First-principles data

Q: What does r2SCAN+rVV10 give for Cmcm Pd3Te2(010) on C2/c Y2MoO6(100) (remark: this method failed a lab check: work of separation)?
A: The work of separation is 0.87 J/m².

Task: estimate the dielectric-dependent PBE0 result for a Si channel with an amorphous Al0.6Ta0.4O1.16N0.5 dielectric (remark: a learned potential made the glass; this method failed its lab check).
Answer: computed insulator bandgap Eg 4.583 eV